Calculated properties

Cd₃Pt₆CoNi₂ (C2/m, no. 12) by GAM -> magnetic moment 0.4 μB per atom
MnV₂ (I4₁/amd, no. 141) by OFR2 (remark: doubtful) -> magnetic moment 0.5 μB per atom
Ni2SiO4 (Fd-3m) by Hartree-Fock -> magnetic moment 0.6 μB per atom
Zn₅NiO₆ (C2/m, no. 12) by r2SCAN meta-GGA -> magnetic moment 0.2 μB per atom
PtNi₂ (Cmcm, no. 63) by WC -> magnetic moment 0.6 μB per atom
alpha-AuO₂F₆, at a pressure of 2 GPa by rev-vdW-DF2 -> magnetic moment 0.1 μB per atom
ScNiF₆ (R3̄, no. 148), at a pressure of 1.5 GPa by r2SCAN meta-GGA -> magnetic moment 0.4 μB per atom
NiYScSiO₆ (R3, no. 146) by HSE06 hybrid DFT -> magnetic moment 0.2 μB per atom